Computed values

cubic ordered Sn0.5Si0.5O2 in F-43m by PBE0 → theoretical band gap 5.63 eV
monoclinic IrPt3Si4 in Pm by DFT-PBE → density of states within about 0.2 eV of the Fermi level 0.242 states/eV per atom
AlSb in F-43m, -1.6% uniaxial strain along [110] by PET-MAD-S 1.6 (machine-learned potential) → lowest optical phonon at the zone centre (negative if imaginary) 306.1 cm⁻¹
trigonal AsBrCu2 in P3m1, +3% uniaxial strain along [11-20] by DFT (r2SCAN) → density of states within about 0.2 eV of the Fermi level 0.309 states/eV per atom, mean Fermi velocity 5.613 10⁵ m/s